Simulation summary

GGA-PBEsol predicts that the trigonal Si3CGe2 (11-20) surface [P3m1] (7.3 Å film) has a mean distance to the nearest neighbour of 2.142 Å, a distance between the film's outermost nuclei of 6.843 Å and a shortest distance between two atoms of 1.822 Å.